Simulation summary

LaO7ScSi2 in C2, monoclinic by PBEsol -> minimum first-shell coordination distance d_min of La 2.330 Å, d_max from La to its first coordination shell 2.590 Å
La2Y3LuO9 in Cm by PBE -> minimum first-shell coordination distance d_min of La 2.327 Å, d_max from La to its first coordination shell 2.803 Å